DFT results

Calculations on a 4-atom Mg cluster on β-Si3N4(10-10) with 4.5 NH2 and 4.5 NH per nm² (lowest form found, unreacted with the surface) with DFT (PBEsol) (remark: the same calculation in r2SCAN+rVV10 missed its lab check; may include a change of the surface itself; a cluster changed between flat and heaped in this method; the flat form isn't level) yield a binding energy per atom against isolated adatoms (positive if bound) of 0.54 eV, an energy to detach one atom as an isolated adatom of 1.04 eV, an energy per atom relative to the bulk metal of 0.92 eV, a binding energy per atom against free atoms (positive if bound) of 0.80 eV and an energy to split into adsorbed clusters of 2 and 2 atoms of 1.58 eV.